Crystal & Space group & Case & experiment & Theory & Remark & Result \\
\hline
NbBiCl & R3m & - & - & LAK & - & mean Fermi speed 5.114 10⁵ m/s \\
ordered Ge$_{2.5}$Sn$_{0.5}$N$_4$ & No. 6 & -1% equibiaxial strain in (100) & - & DFT-PBEsol & doubtful & orientationally averaged effective hole mass (harmonic average) 3.479 m_e \\
tantalum cobalt phosphide (Ta$_4$Co$_7$P$_6$) & No. 229 & - & - & DFT-PBE & - & cell volume per atom 12.3 A^3/atom \\
TlPbI3 & Pm-3m & on the lattice of CsPbI3 & - & revPBE & - & bulk modulus B$_0$ 11 GPa \\
Mo4S5Se3 & Pm & Pm order with 35% unlike pairs & - & DFT-HSE06 & - & calculated minimum direct band gap 1.611 eV \\
Re$_2$SeTe$_3$ & P3m1 & - & - & rev-vdW-DF2 & - & density of electronic states g(E) within roughly 0.2 eV on either side of the Fermi level 0.939 states/eV per atom; spin polarisation near the Fermi level 11.90 %; max. atomic spin moment m$_s$ 0.519 μ_B \\
ordered W$_{0.5}$Mo$_{0.5}$Se$_2$ & No. 12 & uniaxially strained by -3% along [010] & - & GFN1-xTB (tight binding) & doubtful & orientationally averaged effective hole mass (harmonic average) 1.255 m_e \\
ZnCaCd$_2$Mg$_2$O$_6$ & No. 8 & - & - & DFT-r2SCAN & - & minimum optical phonon frequency ω$_{min}$ at the Γ point (imaginary modes negative) 64.92 1/cm; average high-frequency dielectric constant 3.771; isotropically averaged refractive index n(λ → ∞) 1.942 \\
ordered MgSn$_{0.5}$Si$_{0.5}$O$_3$ & No. 146 & - & - & MACE-MPA-0+D3(BJ) (machine-learned potential) & - & cell volume per atom 10.1 A^3/atom \\
cubic strontium stannate & No. 221 & - & SrSnO3 (perovskite, Pnma): optical gap 4.06 eV & DFT-HSE06 & - & calculated E$_{gap}$ 3.02 eV \\
intermetallic CoFe & No. 166 & uniaxially strained by -0.75% along [0001] & unstrained CoFe (phase not stated): density 8.3 g/cm³ (Permendur, nominal 50% Co) & DFT-PBEsol & - & unit-cell edge length a 2.496 angstrom; c-axis lattice parameter 11.99 angstrom; ρ 8.841 g cm⁻³; ⟨d$_{NN}$⟩ 2.464 angstrom; smallest first-neighbour distance of cobalt 2.464 angstrom; longest Co–X distance (X = first-shell neighbor) 2.496 angstrom \\
silica (SiO$_2$) & No. 1 & - & SiO2 (phase not stated): formation enthalpy -910.9 kJ/mol (298.15 K, solid) & AM05 & - & heat of formation -2.69 eV atom⁻¹ \\
Bi$_3$SbTe$_6$ & - & 2D sheet, uniaxially strained by +1% along a shortest lattice vector & - & DFT-PBEsol & - & CBM depth below vacuum 4.50 eV \\
nickel niobium germanide (Ni$_4$NbGe$_3$) & No. 6 & - & - & DFT-PBE & - & density of electronic states g(E) within roughly 0.2 eV on either side of the Fermi level 0.601 states/eV per atom \\
ordered Si$_{0.5}$Ge$_{0.5}$ & No. 51 & - & - & DFT-PBEsol & - & minimum optical phonon frequency ω$_{min}$ at the Γ point (imaginary modes negative) 93.53 1/cm \\
Zr2CN & R-3m & +1% biaxial strain in the (0001) plane & - & PET-OMat-S (machine-learned potential) & - & cell volume per atom 12.8 A^3/atom \\
potassium scandium titanium oxide (KScTi$_2$O$_6$) & No. 123 & with the lattice vectors of KScHf$_2$O$_6$ & - & DFT-HSE06 & - & calculated E$_{gap}$ 2.55 eV \\
willemite-II silicon nitride & - & +1% equibiaxial strain in (001) & unstrained Si3N4 (amorphous, noncrystalline): refractive index 2.066 (at 413.3 nm); unstrained Si3N4 (phase not stated): electronic permittivity 4 & DFT-PBEsol & - & minimum optical phonon frequency ω$_{min}$ at the Γ point (imaginary modes negative) 269.8 1/cm; average high-frequency dielectric constant 4.754; isotropically averaged refractive index n(λ → ∞) 2.180; Δn (n$_e$ − n$_o$) -0.008 \\
intermetallic Cu$_2$MnSn & No. 63 & -2.25% equibiaxial strain in (100) & - & DFT-r2SCAN & - & strain perpendicular to the (100) plane 2.353 % \\
ordered Ge$_{0.625}$Si$_{0.375}$ & No. 156 & under 1 GPa & - & PBE0 & - & calculated E$_{gap}$ 1.55 eV \\
potassium rhenium sulfide (KRe$_2$S$_6$) & No. 227 & - & - & MACE-MPA-0 (machine-learned potential) & - & cell volume per atom 24.4 A^3/atom \\
ordered Ta$_{0.5}$Nb$_{0.5}$N & No. 44 & -3% equibiaxial strain in (001) & - & DFT (LDA) & - & strain energy 56.53 meV atom⁻¹; mean in-plane stress σ$_∥$ (positive = tensile) -30.22 GPa \\
ordered Sn$_{0.25}$Si$_{0.75}$C & No. 156 & (0001) in-plane biaxial strain of +2.25%, no out-of-plane cell relaxation & - & DFT-PBE & - & minimum optical phonon frequency ω$_{min}$ at the Γ point (imaginary modes negative) 115.4 1/cm; average high-frequency dielectric constant 7.961 \\
intermetallic NaYPd$_{10}$ & No. 191 & - & - & SevenNet-l3i5 (machine-learned potential) & - & bulk modulus B$_0$ 125 GPa \\